Computed values

[r2SCAN+rVV10] Ag2MgSiSe4 [I-42m]: vibrational free energy (50 K) = 29 meV/atom, vibrational free energy (100 K) = 23 meV/atom, vibrational free energy (200 K) = -2 meV/atom, vibrational free energy (298 K) = -37 meV/atom, vibrational free energy (600 K) = -188 meV/atom, vibrational free energy (1000 K) = -448 meV/atom
[HSE06 with spin–orbit coupling] AgSn2TeS3 [R-3m], hole transport: highest power factor over relaxation time (300 K) = 16 ×10¹⁰ W/(m K² s), highest power factor over relaxation time (600 K) = 29 ×10¹⁰ W/(m K² s), highest power factor over relaxation time (900 K) = 35 ×10¹⁰ W/(m K² s)
[r2SCAN+rVV10] EuAl2Cl8 [P2/c]: rms displacement at 298 K (Cl, a) = 0.189 Å, rms displacement at 298 K (Cl, b) = 0.160 Å, rms displacement at 298 K (Cl, c) = 0.190 Å
[r2SCAN] K3Gd(PO4)2 [P21/m], calculated at 300 K: cubic forces at classical thermal displacements percent of harmonic = 15, four phonon percent of heat carrying phonons scattering = 18, tunnelling percent of conductivity = 26